| Compound | Symmetry | Functional | Remark | Result |
|---|---|---|---|---|
| Nb2C | P-3m1 | MS-B86bl | - | DOS within ~0.4 eV of EF 0.474 states/eV per atom |
| NbHfCS | P-6m2 | DFT-r2SCAN | - | a 3.352 angstrom; length of lattice vector c 11.70 angstrom; D_calc 9.202 g/cm3; avg. NN distance rNN 2.343 angstrom; average bond length from S to its 6 closest atoms 2.633 angstrom |
| HfZrCoNi | Amm2 | r2SCAN+rVV10 | - | formation enthalpy -0.37 eV atom⁻¹ |
| Cu2NiCo | Imm2 | DFT (LDA) | doubtful: it includes the strain energy of another functional's geometry | formation enthalpy 0.13 eV atom⁻¹ |